Formula, Space group, System, Method, Result
Hf3ZrAl2, P-3m1, -, v2-sregTM, computed E_gap 0.0 eV
orthorhombic SrZnO2, Cmcm, -, r2SCAN, formation energy from the elements -2.3 eV/atom
tetragonal LuRh2PtB, P4/mmm, -, PBEsol, mass density 13.59 g/cc; ⟨d_NN⟩ 2.249 Å; unit cell dimension a 4.156 Å; unit cell dimension c 4.151 Å; mean Lu-site bond distance (CN = 12) 2.938 Å
triclinic ordered LiIn0.5Al0.5Se0.5S1.5, P1, "biaxial ε_∥ = -0.8%, (001) plane", PET-MAD-S 1.6 (machine-learned potential), cell volume per atom 22 Å^3/atom